{"formula": "Rh(211) surface step CH₃OH(a) → CH₂OH(a) + H(a) (1.7 MeCp/nm² preadsorbed)", "case": "1.78 nm² of surface per periodic cell", "xc": "harmonic transition-state theory on RPBE//rev-vdW-DF2", "remark": "the layer has a lower arrangement that the search missed", "log10 k_fwd (s⁻¹) at 200 °C": 5.6, "log10 k_fwd (s⁻¹) at 300 °C": 6.7, "log10 k_fwd (s⁻¹) at 400 °C": 7.5, "base-10 logarithm of the per-site reverse rate constant in s⁻¹ at 300 °C and unit coverages": 5.5}
{"formula": "SiICH₃(a) → SiCH₃(a) + I(a) on the Si-terminated (110) face of Mo₅Si₃", "xc": "harmonic transition-state theory on r2SCAN+rVV10//rev-vdW-DF2", "remark": "the same calculation in rev-vdW-DF2 missed its lab check on barriers", "log10 k_fwd (s⁻¹) at 200 °C": 9.6, "log10 k_fwd (s⁻¹) at 300 °C": 10.1, "log10 k_fwd (s⁻¹) at 400 °C": 10.4, "base-10 logarithm of the per-site reverse rate constant in s⁻¹ at 300 °C and unit coverages": 3.3}